| Crystal | Symmetry | System | Method | Remark | Result |
|---|---|---|---|---|---|
| rhombohedral Co₃Ni₂(112̄0) surface | R3̄m, No. 166 | 3.7 Å film | PBEsol+SOC | - | electronic DOS in a window of about ±0.2 eV centered on the Fermi energy 1.454 states/eV per atom; max. atomic spin moment ms 1.875 μB; largest absolute orbital contribution to an atom's magnetic moment 0.106 μB |
| rhombohedral Pt₂Sn₃ | R3̄c, No. 167 | - | SG4 | doubtful | electronic DOS in a window of about ±0.2 eV centered on the Fermi energy 0.356 states/eV per atom |